Calculated properties

α-cristobalite SiO2(101) with single silanols (one OH per surface Si) at 4.9 per nm², reaction O-Fe(C5H5)* + H2O → O-Fe(OH)* + CpH (co-reactant's ligand exchange; following O-H* + FeCp2 → O-Fe(C5H5)* + CpH; the grafted Fe is bonded to one O and one OH of the surface), slab model with a 1.63 nm² lateral cell; HSE06-D3(BJ)//r2SCAN+rVV10 (remark: not checked against measurements); reactant adsorption energy (negative if bound) -0.84 eV; E_rxn (separated products vs. separated reactants) 0.56 eV; best-site reaction energy including product desorption, from separated reactants to separated products (best of the sites found) 0.22 eV; E_rxn with the gaseous product still adsorbed, relative to the separated reactants -0.24 eV; desorption energy of the gaseous product 0.80 eV
monoclinic hafnium oxide (P21/c), complex formed by a S dopant on an O site and a S dopant on an O site (S_{O}–S_{O}), charge -1, spin 1/2, on the O site with 3 Hf at a mean 2.08 Å and the O site with 3 Hf at a mean 2.08 Å, about C1 symmetry, nucleus: Hf with 5 O at 2.08 to 2.38 Å and 2 S at 2.41 to 2.45 Å, with the most spin; DD-PBE0 on HSE06 geometries; integrated spin magnetization in the atom's Voronoi volume 0.277 electrons